MnPt3Sb8 (space group #148), (0001) slab, 7.4 Å film
functional: DFT-HSE06
remark: not the ground state; doubtful: it includes the strain energy of another functional's geometry
surface energy: 1.1 J/m²

Mg5PtY (space group #63), copper incorporated on the magnesium sublattice (10-fold site), 1 in 30
functional: DFT-HSE06
substitution energy: 0.3 eV